Calculated properties

Q: What does r2SCAN on r2SCAN+rVV10 geometries give for a free-standing (110) film of 4 cation layers cut from rutile (P42/mnm) TiO2 (2×1 cell, with 2 NH3 taken up on each face per 38 Å² cell) (remark: not checked against measurements; sensitive to the arrangement of H)?
A: The absolute value of the vacuum-level discontinuity across the film is 0.00 eV.

Q: What does r2SCAN on r2SCAN+rVV10 geometries give for a vacuum-separated ZrO₂ (100) slab containing 6 cation layers and constructed from the monoclinic structure (space group P21/c) (surface loading of 1 HF for every 28 Å² of each face) (remark: not checked against measurements; sensitive to the arrangement of H)?
A: The absolute value of the vacuum-level discontinuity across the film is 0.00 eV.

Q: What does r2SCAN on r2SCAN+rVV10 geometries give for a free-standing (112) slab of tetragonal (P42/nmc) Hf₀.₅Zr₀.₅O₂ with 8 cation layers (hkl for a 3.6 × 3.6 × 5.2 Å cell, Hf/Zr planes alternating, 1 × (O → NH) per face per 37 Å²) (remark: not checked against measurements; it may have no barrier to the lower form; sensitive to the arrangement of H; only metastable)?
A: The absolute value of the vacuum-level discontinuity across the film is 0.69 eV.

Task: estimate the PBEsol on r2SCAN+rVV10 geometries result for a free-standing (100) film of 8 cation layers cut from tetragonal (P42/nmc) HfO2 (indexed on a 3.6 × 3.6 × 5.2 Å cell, with 5 H2O taken up on each face per 37 Å² cell) (remark: not checked against measurements; it may have no barrier to the lower form; some molecules are loosely bound and turn easily; sensitive to the arrangement of H; only metastable).
Answer: absolute value of the vacuum-level discontinuity across the film 0.00 eV

Q: What does r2SCAN+rVV10 give for a freestanding corundum-type Al₂O₃ (α phase, R-3c) nanosheet with (01-12) faces and a thickness of 8 cation layers (orientation given for a 4.8 × 4.8 × 13.0 Å bulk cell, each surface carrying 1 adsorbed H₂O per 24 Å²) (remark: not checked against measurements; sensitive to the arrangement of H)?
A: The absolute value of the vacuum-level discontinuity across the film is 0.01 eV and the ionisation energy minus that of the adsorbate-free film (taken from the bulk valence band edge, mean of both sides) is -0.24 eV.

Q: What does r2SCAN+rVV10 give for a wurtzite GaN (11-20) slab model (space group P63mc, 10 cation layers, no substrate) (surface loading of 3 H₂O for every 29 Å² of each face) (remark: not checked against measurements; some molecules are loosely bound and turn easily; sensitive to the arrangement of H)?
A: The absolute value of the vacuum-level discontinuity across the film is 0.10 eV and the ionisation energy minus that of the adsorbate-free film (taken from the bulk valence band edge, mean of both sides) is -0.26 eV.

Q: What does LDA on r2SCAN+rVV10 geometries give for a free-standing (101) film of 6 cation layers cut from rutile (P42/mnm) SnO2 (with 1 HF taken up on each face per 27 Å² cell) (remark: not checked against measurements; sensitive to the arrangement of H)?
A: The absolute value of the vacuum-level discontinuity across the film is 0.00 eV.

Task: estimate the r2SCAN on r2SCAN+rVV10 geometries result for a free-standing (0001) film of 4 cation layers cut from hexagonal (P-3m1) La2O3 (planes indexed in a 3.9 × 3.9 × 6.1 Å lattice, (2×2) surface mesh, loading of 7 H₂O/53 Å² on each face) (remark: not checked against measurements; the film left that phase as it relaxed, and what it became depends on the search; the phase may yet survive in DFT; some molecules are loosely bound and turn easily; sensitive to the arrangement of H).
Answer: absolute value of the vacuum-level discontinuity across the film 0.00 eV

Q: What does r2SCAN on r2SCAN+rVV10 geometries give for a freestanding Ga₂O₃ membrane with (100) faces and 6 cation layers, taken from the β polymorph (C2/m) (planes indexed in a 12.2 × 3.0 × 5.8 Å lattice, (2×1) surface mesh, loading of 1 H₂O/35 Å² on each face) (remark: not checked against measurements; sensitive to the arrangement of H)?
A: The absolute value of the vacuum-level discontinuity across the film is 0.01 eV.